DFT results

Ta on Hf's site in HfO2 (Pca21) (net spin 0 μB at charge -3 and 1 μB at charge -4) was studied in HSE06 + one-dimensional multiphonon theory (remark: the repulsion is overstated; such values missed their lab check badly, and real capture can be far faster), where its direct multiphonon capture cross-section at 300 K (electron capture at charge -3) equals 2.1e-20 cm², its direct multiphonon capture cross-section at 150 K (electron capture at charge -3) equals 2.4e-22 cm², its direct multiphonon capture cross-section at 450 K (electron capture at charge -3) equals 1.8e-19 cm², its direct multiphonon capture coefficient at 300 K (electron capture at charge -3) equals 1.8e-13 cm³/s and its activation energy of the capture cross-section near 300 K (electron capture at charge -3) equals 0.15 eV.
Within r2SCAN ΔSCF on r2SCAN+rVV10 geometries, a surface P atom (bonded to H and 3 In; 0.4 Å below the adsorbate-free surface's top heavy atom) beside reacted HCl (split into Cl (on In) and H (on P)) on bare InP (110) substrate (coverage = 0.68/nm2) (remark: its lab check passed, but had no case like this; other products may be lower) is found to have a core-level P 2p3/2 binding energy (from the vacuum level of the adsorbate-free surface, calibrated to one measured line) of 134.22 eV, a core-level P 2p3/2 binding-energy shift (relative to the substrate's own line) of 0.90 eV, an initial-state part of the P 2p3/2 shift (relative to the substrate's own line) of 0.50 eV and a final-state (screening) part of the P 2p3/2 shift (relative to the substrate's own line) of 0.40 eV.
Within rev-vdW-DF2//r2SCAN+rVV10, a neutral Be atom on In's site in clean InP(001)-2×4 with mixed dimers (2.77 nm² cell) (remark: r2SCAN+rVV10 missed its lab check; includes a rearrangement of the surface) is found to have a segregation energy from the sixth atomic layer to the second atomic layer (a fourfold site next to one cation) (negative if favourable) of 0.22 eV.
A gallium monovacancy paired with an interstitial hydrogen atom in wurtzite GaN (P63mc) (spin-polarized, total moment 1 μB at charge state +1 and 2 μB at charge state 0) was studied in HISS (remark: the spin is unsure; may be a broken-symmetry spin state; other motions may carry the capture; such barriers missed their lab check, and real ones can be far lower), where its Marcus capture barrier (electron capture at charge +1) equals 1.56 eV.
The reaction [C5H9O2]* + MoO2Cl2 → Cl* + [C5H9O2]MoO2Cl at a full inhibitor layer of pivalic acid (bound by tBuCOOH + NH2* → C5H9O2* + NH3; 3.4 per nm²) on amorphous Si3N4 surface with 4.3 NH2 nm⁻² and 4.3 NH nm⁻² (1.16 nm² periodic slab model) was studied in rev-vdW-DF2//r2SCAN+rVV10 (remark: not checked against measurements; its edge-sharing tetrahedra may be unusually reactive; one patch of a glass that a learned potential made; the slab has a lower form), where its reaction energy (from the separated reactants to the separated products) equals 0.25 eV.
Within r2SCAN+rVV10, CoCp2 adsorbed on a free monolayer of MoS2 (molecular adsorption, coverage 0.72 nm⁻²) (remark: the gap nearly closes, so it's sensitive to the cell and method) is found to have a net Bader charge on the adsorbate of 0.38 e, a vacuum level shift on adsorption of -1.48 eV and a magnitude of the adsorbate's Hirshfeld spin moment of 0.56 μB.
Within r2SCAN with semicore states, a Ga atom (bonded to 4 O at 1.80 to 1.89 Å) (the lower in coupling of 2 such) in amorphous InGaZnO4 (defect-free, quenched sample 7) (remark: such values missed their lab check; a learned potential made the glass) is found to have a quadrupole coupling C_Q of ⁷¹Ga of -28.0 MHz.
the reaction AlCpCl2* → AlCpCl* + Cl* on Al-terminated Al3Ta(110) was studied in rev-vdW-DF2 (remark: this method puts whole depositions too far uphill), where its reaction energy (each species adsorbed separately) equals 0.49 eV.
Oxygen on the silicon site in OsSi (Pm-3m) was studied in LAK + defect scattering theory (remark: not checked against measurements; spin-orbit coupling would change it), where its residual resistivity in the dilute limit equals 13.3 μΩ cm per at.%.
Within transition-state theory on r2SCAN+rVV10, the reaction [C2H5O]* + Ru(tmm)(CO)3 → [C2H5O]Ru(tmm)(CO)2* + CO (Ru(tmm)(CO)3 = tricarbonyl(trimethylenemethane)ruthenium) at a full inhibitor layer of ethanol (bound by EtOH → C2H5O* + ½ H2; 6.7 per nm²) on clean (100) surface of TiN (1.78 nm² slab cell, gas phase at 10 Pa) (remark: not checked against measurements; from a constrained structure, not a true saddle; its electronic state is in doubt; the final products' energy is unknown; with estimated vibrations) is found to have a log10 of the net rate per site in s⁻¹, ignoring competing reactions (150 °C) of -60.1, a log10 of the net rate per site in s⁻¹, ignoring competing reactions (250 °C) of -49.0 and a log10 of the net rate per site in s⁻¹, ignoring competing reactions (350 °C) of -41.5.
gaseous Si(NSi2H6)(OMe)3 (NSi2H6: disilylamido) was studied in PBE0-D3(BJ), where its Si-N distance (centre to ligand) equals 1.712 Å, its shortest Si-O distance (centre to ligand) equals 1.620 Å, its longest Si-O distance (centre to ligand) equals 1.633 Å, its intrinsic atomic orbital charge on the central Si equals 1.75 e and its Bader charge on the central Si equals 3.25 e.
Within LAK on r2SCAN+rVV10 geometries, 2H-WSe2:V (P63/mmc, [V] = 3.2×10²⁰ cm⁻³, 2% of W sites) (layered crystal in bulk form, neutral dopant superlattice, r2SCAN+rVV10 cell parameters of the undoped host, SOC excluded) (remark: the same calculation in HSE06 missed its lab check; the sampled k-points may miss some valleys) is found to have an optical effective mass (undoped host with as many holes in jellium) of 0.828 m_e and a unscreened plasma energy (undoped host with as many holes in jellium) of 0.733 eV.
A silicon monovacancy in LuSi (Cmcm) was studied in r2SCAN + transition-state theory with r2SCAN vibrations (remark: this method missed its lab check on diffusion in compounds; a lower path may exist), where its log10 of the defect's own diffusion coefficient in cm²/s at 300 °C (along b) equals -37.1.
The reaction O-H* + Mo(cht)(CO)3 → O-Mo(CO)3(cht·H)* (Mo(cht)(CO)3 = tricarbonyl(cycloheptatriene)molybdenum) on amorphous TiO2 surface with an OH density of 4.1 nm⁻² (1.46 nm² periodic slab model) was studied in rev-vdW-DF2//r2SCAN+rVV10 (remark: r2SCAN+rVV10 missed its lab check on barriers; one patch of a glass that a learned potential made), where its activation barrier (from the adsorbed state) equals 0.71 eV and its transition-state energy (relative to the separated reactants) equals -0.17 eV.
F substituting for Si in an off-center position in NiSi2 (Fm-3m) was studied in r2SCAN + defect scattering theory (remark: not checked against measurements; the real crystal may never be dilute in its defects), where its residual resistivity in the dilute limit equals 36.1 μΩ cm per at.%.
Within rev-vdW-DF2, AlH(N(CH3)2)* on mixed Al/Sc-terminated Al3Sc(111) is found to have a shortest bond from adsorbate Al to surface Al of 2.65 Å, a shortest bond from adsorbate Al to surface Sc of 2.85 Å, a shortest bond from adsorbate N to surface Sc of 2.32 Å, a Al-N bond length within the adsorbate of 1.92 Å, a C-N bond length within the adsorbate of 1.48 Å and a Al-H bond length within the adsorbate of 1.59 Å.